crystal	case	functional	remark	result
isolated neutral H–Cs diatomic system	head-on impact, CM-frame energies, lowest electronic state obtained	scalar-relativistic LDA	not checked against measurements	r_min at 1 eV 1.542 Å; r_min at 3 eV 1.390 Å; r_min at 10 eV 1.126 Å; r_min at 30 eV 0.850 Å; r_min at 100 eV 0.578 Å; r_min at 300 eV 0.3724 Å
an isolated pair of neutral B atoms	lowest electronic state found, head-on collision, by centre-of-mass energy	scalar-relativistic CCSD(T)	not checked against measurements	r_min at 1000 eV 0.1624 Å; r_min at 3000 eV 0.0777 Å
isolated neutral Al–Tl diatomic system	head-on impact, CM-frame energies, lowest electronic state obtained	scalar-relativistic PBE0	not checked against measurements; lacks spin-orbit coupling, which matters here	r_min at 1 eV 2.005 Å; r_min at 3 eV 1.861 Å; r_min at 10 eV 1.617 Å; r_min at 30 eV 1.350 Å; r_min at 100 eV 1.063 Å
isolated neutral Cd–Bi diatomic system	head-on impact, CM-frame energies, lowest electronic state obtained	scalar-relativistic Hartree-Fock	not checked against measurements	r_min at 300 eV 1.039 Å; r_min at 1000 eV 0.775 Å; r_min at 3000 eV 0.568 Å
an isolated pair of neutral Zr and Ag atoms	lowest electronic state found, head-on collision, by centre-of-mass energy	scalar-relativistic r2SCAN	not checked against measurements; r2SCAN's free Zr atom has a configuration that isn't the lowest in CCSD(T)	r_min at 1 eV 2.028 Å; r_min at 3 eV 1.900 Å; r_min at 10 eV 1.676 Å; r_min at 30 eV 1.429 Å; r_min at 100 eV 1.153 Å
isolated neutral Al–Ar diatomic system	head-on impact, CM-frame energies, lowest electronic state obtained	scalar-relativistic CCSD(T)	not checked against measurements; less sure, as one determinant describes the pair poorly	r_min at 3000 eV 0.2546 Å
isolated neutral Ga–Ga diatomic system	head-on impact, CM-frame energies, lowest electronic state obtained	scalar-relativistic PBE0	not checked against measurements	r_min at 1000 eV 0.568 Å; r_min at 3000 eV 0.3962 Å
isolated neutral B–Ba diatomic system	head-on impact, CM-frame energies, lowest electronic state obtained	scalar-relativistic Hartree-Fock	not checked against measurements	r_min at 1 eV 2.022 Å; r_min at 3 eV 1.814 Å; r_min at 10 eV 1.493 Å; r_min at 30 eV 1.202 Å; r_min at 100 eV 0.900 Å; r_min at 300 eV 0.640 Å
isolated neutral H–Mo diatomic system	head-on impact, CM-frame energies, lowest electronic state obtained	scalar-relativistic ωB97M-V	not checked against measurements	r_min at 1000 eV 0.1849 Å; r_min at 3000 eV 0.0986 Å
an isolated pair of neutral Ar and Se atoms	lowest electronic state found, head-on collision, by centre-of-mass energy	scalar-relativistic r2SCAN	not checked against measurements	r_min at 1000 eV 0.527 Å; r_min at 3000 eV 0.3534 Å
an isolated pair of neutral Ga and Ba atoms	lowest electronic state found, head-on collision, by centre-of-mass energy	scalar-relativistic ωB97M-V	not checked against measurements	r_min at 1 eV 2.375 Å; r_min at 3 eV 2.121 Å; r_min at 10 eV 1.792 Å; r_min at 30 eV 1.486 Å; r_min at 100 eV 1.160 Å; r_min at 300 eV 0.900 Å
isolated neutral K–Hg diatomic system	head-on impact, CM-frame energies, lowest electronic state obtained	scalar-relativistic Hartree-Fock	not checked against measurements	r_min at 1000 eV 0.633 Å; r_min at 3000 eV 0.4447 Å
isolated neutral Fe–Mo diatomic system	head-on impact, CM-frame energies, lowest electronic state obtained	scalar-relativistic r2SCAN	not checked against measurements	r_min at 1 eV 1.625 Å; r_min at 3 eV 1.524 Å; r_min at 10 eV 1.378 Å; r_min at 30 eV 1.210 Å; r_min at 100 eV 0.994 Å; r_min at 300 eV 0.795 Å
isolated neutral Se–Re diatomic system	head-on impact, CM-frame energies, lowest electronic state obtained	scalar-relativistic MP2	not checked against measurements; lacks spin-orbit coupling, which matters here	r_min at 1 eV 1.805 Å; r_min at 3 eV 1.734 Å; r_min at 10 eV 1.594 Å; r_min at 30 eV 1.405 Å; r_min at 100 eV 1.152 Å; r_min at 300 eV 0.913 Å
an isolated pair of neutral Mn and W atoms	lowest electronic state found, head-on collision, by centre-of-mass energy	scalar-relativistic MP2	not checked against measurements	r_min at 300 eV 0.835 Å; r_min at 1000 eV 0.633 Å; r_min at 3000 eV 0.4583 Å
isolated neutral Ge–Rb diatomic system	head-on impact, CM-frame energies, lowest electronic state obtained	scalar-relativistic Hartree-Fock	not checked against measurements	r_min at 1 eV 2.408 Å; r_min at 3 eV 2.188 Å; r_min at 10 eV 1.773 Å; r_min at 30 eV 1.435 Å; r_min at 100 eV 1.103 Å; r_min at 300 eV 0.836 Å